First-principles data

r²SCAN+D3(BJ) gives 1T-NbSe₂ [P3̄m1] (remark: without LO-TO splitting) a highest phonon wavenumber at q = 0 (without LO–TO splitting) of 311 cm⁻¹.
DFT-r2SCAN gives D019 WCo₃ (-1% biaxial strain in the (0001) plane) (remark: without LO-TO splitting) a highest phonon wavenumber at q = 0 (without LO–TO splitting) of 314 cm⁻¹.
PET-OMat-S (machine-learned potential) predicts that Ca4Au2SbP [P2/m] (on the lattice of Ca4Au2AsP) (remark: without LO-TO splitting) has a highest phonon wavenumber at q = 0 (without LO–TO splitting) of 261 cm⁻¹.
DFT (LDA) gives low-pressure Mg₃BN₃ (remark: without LO-TO splitting) a highest phonon wavenumber at q = 0 (without LO–TO splitting) of 1846 cm⁻¹.
DFT-HSE06 gives BaCdPt₂Al [I4̄m2] (remark: without LO-TO splitting) a highest phonon wavenumber at q = 0 (without LO–TO splitting) of 214 cm⁻¹.
DFT-PBEsol predicts that HfNbMn₂ [P4/mmm] (remark: without LO-TO splitting) has a highest phonon wavenumber at q = 0 (without LO–TO splitting) of 268 cm⁻¹.
DFT-PBEsol gives pyrochlore Lu₂Ti₂O₇ (at 1.5 GPa) (remark: without LO-TO splitting) a highest phonon wavenumber at q = 0 (without LO–TO splitting) of 793 cm⁻¹.
HSE06+D3(BJ) gives SbS₂ [C2/m] (remark: without LO-TO splitting) a highest phonon wavenumber at q = 0 (without LO–TO splitting) of 516 cm⁻¹.
DFT-r2SCAN gives La₂Ag₃Si [Pmm2] (remark: doubtful: it relaxed to a cell whose proportions differ from the given one's by over 8%; without LO-TO splitting) a highest phonon wavenumber at q = 0 (without LO–TO splitting) of 286 cm⁻¹.
DFT-r2SCAN gives FeSi2 [Fm-3m] (+3.6% biaxial strain in the (001) plane, other dimensions held) (remark: doubtful: differences from other cells or methods may come from unequal k-meshes, smearings or other settings; without LO-TO splitting) a highest phonon wavenumber at q = 0 (without LO–TO splitting) of 281 cm⁻¹.
DFT-PBEsol gives Rb₂SnCd₂Te₄ [C2/m] (remark: without LO-TO splitting) a highest phonon wavenumber at q = 0 (without LO–TO splitting) of 161 cm⁻¹.
MACE-MPA-0 (machine-learned potential) gives B₂PAs [P4̄m2] (remark: without LO-TO splitting) a highest phonon wavenumber at q = 0 (without LO–TO splitting) of 576 cm⁻¹.
DFT-r2SCAN gives La₂CaSnO₆ [R3̄] (remark: without LO-TO splitting) a highest phonon wavenumber at q = 0 (without LO–TO splitting) of 648 cm⁻¹.
DFT-r2SCAN gives Ba₂CuS₃ [Immm] (remark: without LO-TO splitting) a highest phonon wavenumber at q = 0 (without LO–TO splitting) of 293 cm⁻¹.
DFT-PBEsol predicts that ScCu₃Al₂O₆ [P3̄m1] (remark: without LO-TO splitting) has a highest phonon wavenumber at q = 0 (without LO–TO splitting) of 798 cm⁻¹.
DFT-r2SCAN predicts that Ni3In2Bi [P6/mmm] (remark: without LO-TO splitting) has a highest phonon wavenumber at q = 0 (without LO–TO splitting) of 228 cm⁻¹.
DFT-r2SCAN predicts that C16 Zr2Ni [I4/mcm] (remark: without LO-TO splitting) has a highest phonon wavenumber at q = 0 (without LO–TO splitting) of 207 cm⁻¹.
DFT-r2SCAN predicts that MgZnSSe [P-4m2] (+2% biaxial strain in the (001) plane) (remark: without LO-TO splitting) has a highest phonon wavenumber at q = 0 (without LO–TO splitting) of 370 cm⁻¹.
PET-MAD-S 1.6 (machine-learned potential) predicts that L12 ZrRh₃ (+1.2% biaxial strain in the (111) plane) (remark: without LO-TO splitting) has a highest phonon wavenumber at q = 0 (without LO–TO splitting) of 203 cm⁻¹.
DFT-r2SCAN predicts that InAl₄Sb₄As [Cm] (remark: without LO-TO splitting) has a highest phonon wavenumber at q = 0 (without LO–TO splitting) of 335 cm⁻¹.
PET-OMat-S (machine-learned potential) gives La₃PdAl₃Si₂ [P6̄2m] (remark: without LO-TO splitting) a highest phonon wavenumber at q = 0 (without LO–TO splitting) of 272 cm⁻¹.
DFT-r2SCAN gives PbZnSnTe₃ [Imm2] (on the lattice of PbCdSnTe3) (remark: without LO-TO splitting) a highest phonon wavenumber at q = 0 (without LO–TO splitting) of 140 cm⁻¹.
DFT (LDA) predicts that ScNiAs [F4̄3m] (on the lattice of ScPdAs) (remark: without LO-TO splitting) has a highest phonon wavenumber at q = 0 (without LO–TO splitting) of 207 cm⁻¹.
DFT-PBEsol gives Mg₃CdSTe₃ [R3m] (remark: without LO-TO splitting) a highest phonon wavenumber at q = 0 (without LO–TO splitting) of 299 cm⁻¹.
PET-MAD-S 1.6 (machine-learned potential) predicts that InGaAl₂Sb₄ [Amm2] (remark: without LO-TO splitting) has a highest phonon wavenumber at q = 0 (without LO–TO splitting) of 313 cm⁻¹.
DFT-r2SCAN predicts that Ta₂VSi₂C₅ [P3m1] (remark: without LO-TO splitting) has a highest phonon wavenumber at q = 0 (without LO–TO splitting) of 799 cm⁻¹.
r²SCAN+D3(BJ)-ATM gives rhombohedral perovskite LaAlO₃ (-4.5% biaxial strain in the (0001) plane) (remark: without LO-TO splitting) a highest phonon wavenumber at q = 0 (without LO–TO splitting) of 789 cm⁻¹.
rVV10 predicts that L12 Pt₃Ag (remark: without LO-TO splitting) has a highest phonon wavenumber at q = 0 (without LO–TO splitting) of 188 cm⁻¹.
MACE-MPA-0 (machine-learned potential) predicts that TiCrSi₄C₆ [Pmm2] (remark: without LO-TO splitting) has a highest phonon wavenumber at q = 0 (without LO–TO splitting) of 798 cm⁻¹.
rev-vdW-DF2 gives AsSeBr [P2₁/m] (on the lattice of AsSeCl) (remark: without LO-TO splitting) a highest phonon wavenumber at q = 0 (without LO–TO splitting) of 260 cm⁻¹.
MACE-MPA-0 (machine-learned potential) gives CaMg₃La₂ [P4/mmm] (remark: without LO-TO splitting) a highest phonon wavenumber at q = 0 (without LO–TO splitting) of 201 cm⁻¹.
PET-OMat-S (machine-learned potential) gives Cu2HgPbS4 [I-42m] (+1% biaxial strain in the (001) plane) (remark: without LO-TO splitting) a highest phonon wavenumber at q = 0 (without LO–TO splitting) of 276 cm⁻¹.